First-principles data

Crystal; Symmetry; Theory; Calculated least direct gap [eV]
Al1 Mo1 O3; P2_1/m; r2SCAN+U; 3.51